At the r2SCAN meta-GGA level, F interstitial at the NiGe/Ge interface with NiGe(101) ∥ Ge(111) (impurity sheet density 1.79×10¹⁴ cm⁻²) (remark: another sort of site lies lower; the Fermi level reaches a band edge; an idealized interface; this method failed its lab check) shows an n-type SBH of 0.37 eV and a valence-band Schottky barrier of -0.01 eV.